Crystal	System	Theory	Remark	Result
cleavage of SiH2(NH2)-H at its Si-H bond by the OH⁻ anion in water, a cluster model of hydrogen-rich nitride or polysilazane	associative pathway, 3 additional explicit waters, etchant concentration 1 mol/L	LC-ωPBE-D3(BJ)/SMD//B3LYP-D4	this method missed its lab check; the change with temperature is unreliable	log10 k (Eyring, per bond, k in s⁻¹, 80 °C, 1 M etchant) 4.2
the aqueous cleavage of the Si-O bond of Si(CH3)(OH)2-OSi(OH)3 (a cluster model of a low-k organosilicate) by H3PO4 with H3O⁺	3 further explicit waters, etchant at 1 mol/L, its parts already together, associative path	PBE0-D3(BJ)/SMD//B3LYP-D4	this method missed its lab check; the change with temperature is unreliable	log10 of the reaction rate per bond in 1/s from the Eyring equation at 80 °C with the preassociated etchant complex at 1 M -1.0; log10 of the reaction rate per bond in 1/s from the Eyring equation at 160 °C with the preassociated etchant complex at 1 M -0.4
oxidation of the Ge–Si bond in Ge(SiH3)2(OH)-SiH3 (a cluster model of SiGe) by aqueous H2O2 in the presence of F⁻	nonconcerted oxidation, 3 additional explicit H₂O, 1 M preformed etchant complex	ωB97M-V/C-PCM//B3LYP-D4	this method missed its lab check; the change with temperature is unreliable; ωB97M-V's barriers for Ge and SiGe are far above those from measured etch rates	log10 of the reaction rate per bond in 1/s from the Eyring equation at 80 °C with the preassociated etchant complex at 1 M 2.8
oxidation of Si(SiH3)F2-H at its Si-H bond by H2O2 with added HF in aqueous solution (cluster model of Si)	nonconcerted oxidation, 3 additional explicit H₂O, 1 M preformed etchant complex	LC-ωPBE-D3(BJ)/SMD//B3LYP-D4	this method missed its lab check; the change with temperature is unreliable	log10 of the reaction rate per bond in 1/s from the Eyring equation at 80 °C with the preassociated etchant complex at 1 M -2.8
the aqueous cleavage of the Ti-O bond of Ti(OH)3-OTi(OH)3 (a cluster model of TiO2) by HF2⁻ with NH4⁺	3 further explicit waters, etchant at 1 mol/L, its parts already together, a path on which the metal first binds the new group	PBE0-D3(BJ)/SMD//B3LYP-D4	this method missed its lab check; the change with temperature is unreliable; B3LYP-D4 and ωB97M-V disagree, so the saddle may be misplaced; the metal has fewer neighbors than in many solids, so may react far more easily than its film; the metal may hold too few waters; ωB97M-V's barriers on metals are below measured ones; forms with a further bridge, which can be much lower, were left out	log10 of the reaction rate per bond in 1/s from the Eyring equation at 80 °C with the preassociated etchant complex at 1 M 6.4
aqueous cleavage of the Si-O bond of Si(OSi(OH)3)F2-OSi(OH)3 (a cluster model of SiO2) by water (helped by H3PO4)	associative pathway, 3 additional explicit waters, etchant concentration 1 mol/L	ωB97M-V/C-PCM//B3LYP-D4	this method missed its lab check; the change with temperature is unreliable	log10 k (Eyring, per bond, k in s⁻¹, 80 °C, 1 M etchant) 2.0; log10 k (Eyring, per bond, k in s⁻¹, 160 °C, 1 M etchant) 1.7
the aqueous cleavage of the B-O bond of B(OH)2-OSi(OH)3 (a cluster model of borosilicate glass) by water	no further explicit waters, etchant at 1 mol/L, direct path with no adduct	ωB97M-V/C-PCM//B3LYP-D4	this method missed its lab check; the change with temperature is unreliable	log10 of the pseudo-first-order Eyring rate constant per bond in s⁻¹ at 80 °C in pure water -10.5; log10 of the pseudo-first-order Eyring rate constant per bond in s⁻¹ at 160 °C in pure water -7.1
cleavage of the Si-N bond in Si(NH2)3-NH2 (a Si3N4 model cluster) by aqueous F⁻	associative pathway, 2 additional explicit waters, etchant concentration 1 mol/L	r2SCAN-D4/SMD//B3LYP-D4	this method missed its lab check; the change with temperature is unreliable; ωB97M-V's Si-N barriers are far below those from measured etch rates	log10 k (Eyring, per bond, k in s⁻¹, 80 °C, 1 M etchant) 2.2
aqueous Si-Ge scission with HF2⁻ as the etching species (Si(GeH3)(OH)2-GeH3 cluster for SiGe)	associative pathway, 2 additional explicit waters, etchant concentration 1 mol/L	LC-ωPBE-D3(BJ)/SMD//B3LYP-D4	this method missed its lab check; the change with temperature is unreliable; ωB97M-V's barriers for Ge and SiGe are far above those from measured etch rates	log10 k (Eyring, per bond, k in s⁻¹, 80 °C, 1 M etchant) 2.7
the aqueous cleavage of the Si-Si bond of SiH2(SiH3)-SiH3 (a cluster model of silicon) by HF	1 further explicit water, etchant at 1 mol/L, associative path	DLPNO-CCSD(T)/CBS//B3LYP-D4 plus ωB97M-V/SMD solvation	this method missed its lab check; the change with temperature is unreliable	log10 k (Eyring, per bond, k in s⁻¹, 80 °C, 1 M etchant) -12.8
the aqueous cleavage of the Si-N bond of Si(OH)3-NH2 (a cluster model of silicon nitride) by HF	6 further explicit waters, etchant at 1 mol/L, associative path	r2SCAN-D4/SMD//B3LYP-D4	this method missed its lab check; the change with temperature is unreliable; ωB97M-V's Si-N barriers are far below those from measured etch rates	log10 k (Eyring, per bond, k in s⁻¹, 80 °C, 1 M etchant) 8.1
aqueous Si(OH)2F-OSi(OH)3 + H3PO4 + H3O⁺ reaction (Si–O cleavage, SiO2 cluster model)	associative reaction path, 1 M etchant as a preformed complex, 3 added explicit waters	ωB97M-V/C-PCM//B3LYP-D4	this method missed its lab check; the change with temperature is unreliable	log10 of the reaction rate per bond in 1/s from the Eyring equation at 80 °C with the preassociated etchant complex at 1 M -0.2; log10 of the reaction rate per bond in 1/s from the Eyring equation at 160 °C with the preassociated etchant complex at 1 M -0.1
attack of two HF molecules in water that cleaves the Si–N bond of Si(CH2SiH3)(OH)2-NHSiH3 (a molecular model of SiCN)	associative reaction path, 1 M etchant as a preformed complex, 3 added explicit waters	LC-ωPBE-D3(BJ)/SMD//B3LYP-D4	this method missed its lab check; the change with temperature is unreliable; ωB97M-V's Si-N barriers are far below those from measured etch rates	log10 of the reaction rate per bond in 1/s from the Eyring equation at 80 °C with the preassociated etchant complex at 1 M 4.9
aqueous cleavage of the Si-O bond of Si(C(CH3)3)(CH3)2-OSiH3 (a cluster model of a silylated oxide or low-k film) by acid hydrolysis with H3O⁺	direct reaction in 1 M etchant without forming an adduct, 3 extra explicit solvent waters	ωB97M-V/C-PCM//B3LYP-D4	this method missed its lab check; the change with temperature is unreliable; probably too high, as the hydronium must stay beside the bond	log10 k (Eyring, per bond, k in s⁻¹, 80 °C, 1 M etchant) -5.3; log10 k (Eyring, per bond, k in s⁻¹, 160 °C, 1 M etchant) -3.6
aqueous acid attack by H3O⁺ on cluster-modeled SiO2 (Si(OH)3-OSiH3) with hydrolytic Si-O bond rupture	associative pathway, 4 additional explicit waters, etchant concentration 1 mol/L	PBE0-D3(BJ)/SMD//B3LYP-D4	this method missed its lab check; the change with temperature is unreliable; probably too high, as the hydronium must stay beside the bond	log10 k (Eyring, per bond, k in s⁻¹, 80 °C, 1 M etchant) -0.9; log10 k (Eyring, per bond, k in s⁻¹, 160 °C, 1 M etchant) -0.4
HF-mediated In–N bond scission in the InN model cluster In(OH)F(H2O)-NHIn(OH)2(H2O) in water	3 extra explicit H2O, [etchant] = 1 M, incoming ligand coordinates to the metal first	r2SCAN-D4/SMD//B3LYP-D4	this method missed its lab check; the change with temperature is unreliable; the metal has fewer neighbors than in many solids, so may react far more easily than its film; the metal may hold too few waters; ωB97M-V's barriers on metals are below measured ones; forms with a further bridge, which can be much lower, were left out	log10 k (Eyring, per bond, k in s⁻¹, 80 °C, 1 M etchant) 3.5